We ran HSE06@PBE on the (1 0 0) surface plane of alpha-cesium hydrogen difluoride (15.3 Å film) and found that its ionization energy is 9.27 eV.

When the (1 0 1) surface plane of thallium monoselenide (TlSe) in I4/mcm (10.3 Å film) is calculated with PBEsol, the ionization energy is 4.94 eV.

When the (11-20) surface of ferroelectric LiNbO3 in R3c (10.4 Å film) is calculated with PBE, the ionization energy is 6.69 eV.

We ran rev-vdW-DF2 on a sheet of In<sub>3</sub>Se<sub>2</sub>S in Cm (1 layer) and found that its ionization energy is 6.16 eV.